First-principles data

Calculations on the product complex of the gas-phase silylation Ni(CH2CHCH2)Cp + Si2Cl6 → Ni(SiCl3)Cp + SiCl3CH2CHCH2 (spin-zero state) with ωB97M-V//ωB97X-D3(BJ) (remark: not checked against measurements) yield an enthalpy relative to the separated reactants at 298 K of -126.9 kJ mol⁻¹. Calculations on the product complex of the gas-phase protolysis PtF6 + CH3C(O)OH → Pt(CH3C(O)O)F5 + HF (triplet) with PW6B95-D3(BJ)//ωB97X-D3(BJ) (remark: not checked against measurements; strong spin-orbit coupling is left out) yield an enthalpy relative to the separated reactants at 298 K of -139.6 kJ mol⁻¹. Calculations on the gas-phase adduct of Rh(NH$_{2}$)Cl$_{2}$ with NH$_{3}$ preceding protonolysis to Rh(NH$_{2}$)$_{2}$Cl and HCl (total spin 1) with PW6B95-D3(BJ)//ωB97X-D3(BJ) (remark: not checked against measurements) yield an enthalpy relative to the separated reactants at 298 K of -149.2 kJ mol⁻¹. With r2SCAN-D4//ωB97X-D3(BJ), we obtain for the product complex of the gas-phase protolysis Si(OCH3)4 + N2H4 → Si(NHNH2)(OCH3)3 + CH3OH (singlet) (remark: not checked against measurements) an enthalpy relative to the separated reactants at 298 K of 18.8 kJ mol⁻¹. With PW6B95-D3(BJ)//ωB97X-D3(BJ), we obtain for the gas-phase adduct of Ti(CH$_{3}$)Cl$_{3}$ with N$_{2}$H$_{4}$ preceding protonolysis to Ti(NH$_{2}$NH)(CH$_{3}$)Cl$_{2}$ and HCl (spin-zero state) (remark: not checked against measurements) an enthalpy relative to the separated reactants at 298 K of -70.4 kJ mol⁻¹. Calculations on the entrance-channel complex of the protolysis AlF$_{3}$(g) + CH$_{3}$C(O)OH(g) → Al(CH$_{3}$C(O)O)F$_{2}$(g) + HF(g) (spin-zero state) with PBE0-D3(BJ)//ωB97X-D3(BJ) (remark: not checked against measurements) yield an enthalpy relative to the separated reactants at 298 K of -175.6 kJ mol⁻¹. With PW6B95-D3(BJ)//ωB97X-D3(BJ), we obtain for an intermediate of the gas-phase ligand exchange Ni(Me-amd)2 + SiH2Cl2 → Ni(Me-amd)Cl + SiH2ClN(C(CH3)(NCH3))(CH3) (singlet, with both the old and the new bonds; Me-amd: N,N'-dimethylacetamidinate) (remark: not checked against measurements; spin-contaminated) an enthalpy relative to the separated reactants at 298 K of -56.2 kJ mol⁻¹. With PW6B95-D3(BJ)//ωB97X-D3(BJ), we obtain for the reactant complex of the gas-phase oxidative addition RhCl(CO)2 + HF → RhHClF(CO)2 (singlet) (remark: not checked against measurements) an enthalpy relative to the separated reactants at 298 K of -71.5 kJ mol⁻¹.